Calculated properties

CH₃CH₂I* → CH₂CH₂I* + H* on Rh(111) precovered with 1.3 hfac nm⁻², 1.57 nm² cell, hfac: hexafluoroacetylacetonate by rev-vdW-DF2 (remark: this method missed its lab check on clean surfaces' barriers; further bonds break past the saddle) => activation barrier relative to the adsorbed reactant 0.77 eV
GaN, S(N)–V(Ga) pair, total spin moment of 1 μB in the -1 charge state and 0 μB in the -2 charge state by DD-r²SCAN (remark: such values missed their lab check) => structural relaxation energy of the q = -1 state from the atomic positions of the q = -2 state 0.62 eV, S_HR in charge state -1, from the geometry of charge state -2 14, 1D effective phonon energy ħΩ, charge -1, -1/-2 CCD 38 meV, structural relaxation energy of the q = -2 state from the atomic positions of the q = -1 state 0.66 eV, S_HR in charge state -2, from the geometry of charge state -1 14, 1D effective phonon energy ħΩ, charge -2, -1/-2 CCD 41 meV
Zn on Hf's site near the interface of amorphous HfO2 on amorphous InGa3Zn2O8, 0.1 Å into the amorphous InGa3Zn2O8 from interface 1, at a site bonded to 6 O by HSE06 (remark: one site in one model) => net magnetic moment (spin only) in charge state +1 1 μ_B, shortest bond length of the Zn atom, to O, charge state +1 2.010 angstrom, net atomic charge on the Zn atom from IAO population analysis, charge state +1 1.50 e, largest Hirshfeld atomic magnetic moment, on O, in charge state +1 0.56 μ_B
(111) face of bare aluminum, ordered monolayer of the alkyne C12H5F17 (R-C≡CH → RCC* + ½ H2, R = 1H,1H,2H,2H-perfluorodecyl) by rev-vdW-DF2 (remark: not checked against measurements; a thicker slab binds a little more weakly; a small difference, which magnifies errors) => ΔE per added molecule (2.42 → 2.90 molecules/nm², ΔE < 0 favorable) -1.1 eV, ΔE per added molecule (2.90 → 3.63 molecules/nm², ΔE < 0 favorable) -0.9 eV
electron-impact cracking of CF₃CHFCF₃ gas to CF₃CHF⁺ + CF₃ + 2e⁻, parent molecule: 1,1,1,2,3,3,3-heptafluoropropane by CCSD(T)//ωB97X-D3(BJ) => 0 K thermochemical threshold energy 13.64 eV
Ru(acac)2(CO)2 adsorbed on Ru(0001) precovered with 5.7 CO per nm², 1.59 nm² cell, acac: acetylacetonate by rev-vdW-DF2 => longest intra-adsorbate Ru-O bond length 2.17 angstrom, longest intra-adsorbate C-O bond length 1.35 angstrom, longest intra-adsorbate Ru-C bond length 2.09 angstrom
the reaction Al(N(CH3)2)2(dmap)* → Al(N(CH3)2)(dmap)* + N(CH3)2* on Al/Cu-terminated η2-CuAl(001) (axes b < c < a), dmap: 1-dimethylamino-2-propoxide by harmonic transition-state theory on optB88-vdW//rev-vdW-DF2 (remark: the same calculation in rev-vdW-DF2 missed its lab check on barriers) => log10 of the rate constant of the forward reaction in s⁻¹ at 200 °C 1.9, log10 of the rate constant of the forward reaction in s⁻¹ at 300 °C 4.1, log10 of the rate constant of the forward reaction in s⁻¹ at 400 °C 5.7, log₁₀(k_−1/s⁻¹), reverse step, per site with θ = 1 for each reacting adsorbate, T = 300 °C 3.3, log10 γ at 300 °C, γ = reaction probability per gas-surface collision 0.0
amorphous indium gallium zinc oxide with an atomic ratio of In:Ga:Zn = 3:2:1, O atom (bonded to 1 In, 1 Ga and 2 Zn; 3.30 Å from the defect) at an O vacancy holding one H (charge -1; as H on metal; the missing O was bonded to 2 In, 1 Ga and 1 Zn; nearest metals Zn at 1.8 Å, Ga at 2.0 Å, In at 2.2 Å, In at 2.6 Å and In at 3.3 Å) by LAK on r²SCAN geometries (remark: such values missed their lab check; a learned potential made the glass; it may ionize in a larger cell; metals trap two of the electrons, and in HSE06 such forms are almost never as stable as charge +1; includes a lasting rearrangement of the glass) => ¹⁷O quadrupolar coupling constant C_Q 2.12 MHz
In-Ga-O in the amorphous phase (In:Ga at. ratio 1:5), O atom (bonded to 1 In and 2 Ga; 2.98 Å from the defect) at interstitial H (charge -1; as H on metal; nearest metals Ga at 1.5 Å, Ga at 2.6 Å, Ga at 2.7 Å, In at 2.8 Å and Ga at 3.1 Å) by LAK on r²SCAN geometries (remark: such values missed their lab check; a learned potential made the glass; usually not the lowest form at this charge; includes a lasting rearrangement of the glass; the sign means little, as η is near 1) => ¹⁷O quadrupolar coupling constant C_Q -2.66 MHz
alpha-Al₂O₃ (R-3c), Ga(Al)–N(O) pair, charge 0, spin 1/2, about C1 symmetry, nucleus: O with 4 Al at 1.86 to 1.97 Å, 2.83 Å from the atom with the most spin by r²SCAN on HSE06 geometries => eQV_zz/h at the ¹⁷O nucleus 2.26 MHz, integrated spin magnetization in the atom's Voronoi volume 0.014 electrons
HMe-amd adsorbed on Al/Cu-terminated θ-CuAl2(101), HMe-amd: N,N'-dimethylacetamidine by rev-vdW-DF2 => nearest surface Al distance from adsorbate N 1.97 angstrom, longest intra-adsorbate C-N bond length 1.47 angstrom, r(C–C) within the adsorbate 1.50 angstrom
MFM capacitor at V = 0 (film: Pca21 ZrO₂ (001), both electrodes: Mo (110)), 8 cation planes thick, bcc Mo strained to fit the film, abrupt single-domain model, polarization counted from cubic fluorite, with 1/2 F added for each outermost cation at its top interface, polarized toward the top interface by r²SCAN+rVV10 (remark: not checked against measurements) => out-of-plane electric field E_film (negative if opposed to the polarization P) 0.7 MV/cm
melt-quenched amorphous InGaZnO₄ (quench rate 3 K/ps), In atom (with a share of the trapped electrons; neighbours O at 2.18, 2.29, 2.35 and 2.51 Å; nearest metal Zn at 2.63 Å; 2.6 Å from the defect) at interstitial H (charge -1; as a hydroxyl; nearest metals Zn at 2.5 Å, In at 2.5 Å, Zn at 2.5 Å, In at 2.6 Å and Zn at 2.6 Å) by HSE06 on r²SCAN geometries (remark: such values missed their lab check, which had only other elements; a learned potential made the glass; it may ionize in a larger cell; metals trap two of the electrons, and in HSE06 such forms are almost never as stable as charge +1; includes a lasting rearrangement of the glass) => C_Q(¹¹⁵In) -378 MHz, quadrupolar asymmetry 0.53
uncovered (111) face of CoSi₂ with a terminal silicon–cobalt–silicon trilayer, I atom (bonded to Ti) of intact adsorbed TiI4, at a coverage of 0.91/nm² by r²SCAN ΔSCF on r²SCAN+rVV10 geometries (remark: its lab check passed, but had no case like this; partly dissociated, with a bond stretched by over 18%; at best metastable, as a reacted form is lower) => binding energy of the I 3d5/2 photoemission line (zero at the Fermi level, calibrated using one measured line) 619.04 eV
bare TiN(100), reaction WCl5 → WCl4* + Cl* (dissociative adsorption), 1.16 nm² cell by r²SCAN+rVV10 (remark: not checked against measurements; its electronic state is in doubt) => E_ads before reaction (negative = bound) -5.82 eV
first intermediate in the aqueous cleavage of the Ge-O bond of Ge(OH)3-OSiH3 (a cluster model of SiGe's oxide) by water, 6 further explicit waters, in pure water, associative path; at this point: adduct by B3LYP-D4/C-PCM => Ge–O distance to the leaving group 1.823 angstrom